Computed values

Calculations on the (100) surface of MgLaCuGa2 in I-4m2 (6.4 Å film) with DFT-r2SCAN yield a specific surface energy of 1.24 J/m².
Calculations on the PtCu4(1 0 1) surface in I4/mmm, #139 (10.8 Å thick) with DFT-PBEsol (remark: doubtful: the cells may differ in a second way, such as a distortion that only some of them made, so their differences needn't come from the stated change) yield a specific surface energy of 1.96 J/m².
Calculations on the ordered InGa0.5Al0.5Se3(0 0 1) surface in C2/c, #15 (5.3 Å thick) with DFT (LDA) (remark: doubtful: it includes the strain energy of another functional's geometry) yield a specific surface energy of 0.22 J/m².
With optPBE-vdW, we obtain for the ordered Ga0.8Al0.2As0.8Sb0.2(11-20) surface in R3m, #160 (8.1 Å thick) (remark: doubtful: it includes the strain energy of another functional's geometry) a specific surface energy of 0.63 J/m².
Calculations on the (001) surface of Ba2HfO4 in I4/mmm (20.0 Å film) with DFT (LDA) (remark: doubtful: it includes the strain energy of another functional's geometry) yield a specific surface energy of 0.79 J/m².
Calculations on the Ti4IrCu(1 1 0) surface in P4/mmm, #123 (4.2 Å thick) with HSE03 (remark: doubtful: it includes the strain energy of another functional's geometry) yield a specific surface energy of 2.18 J/m².
With DFT-r2SCAN, we obtain for the La2ScTiO6(0 1 0) surface in P21/c, #14 (11.3 Å thick) a specific surface energy of 1.19 J/m².
Calculations on the V4Rh(0 0 1) surface in C2/m, #12 (13.1 Å thick) with PET-MAD-S 1.6 (machine-learned potential) yield a specific surface energy of 2.82 J/m².
Calculations on the ordered Mg0.4Zn0.6S0.2Se0.8(11-20) surface in R3m, #160 (6.0 Å thick) with HISS (remark: doubtful: it includes the strain energy of another functional's geometry) yield a specific surface energy of 0.48 J/m².
Calculations on the ordered MnCoSi0.5Ge0.5(11-20) surface in P-6m2, #187 (6.0 Å thick) with DFT-PBEsol yield a specific surface energy of 2.18 J/m².
With DFT-PBEsol, we obtain for the lead tetroxide(1 0 0) surface in Pbam, #55 (17.0 Å thick) a specific surface energy of 0.30 J/m².
With DFT-r2SCAN, we obtain for the (010) surface of Pb2CdSe2Te in Immm (6.1 Å film) a specific surface energy of 0.15 J/m².